{"compound": "near-interface S_C defect in SiO2/4H-SiC(11-20)", "system": "distance 2.2 Å from interface 1 into 4H-SiC", "method": "TASK", "remark": "one site in one model; the same calculation in HSE06 missed its lab check", "transition level above valence band of 4H-SiC (+1/0) [eV]": 1.10}